Formula, Space group, Case, Functional, Surface energy [J/m²]
cubic SrLaPd4 (100), F-43m, "outermost layer half a plane of La, subsurface 2 Pd", r²SCAN, 0.9
orthorhombic BaCaAu3 (001), Cmcm, "outermost layer BaCaAu3, subsurface BaCaAu3", r²SCAN, 0.7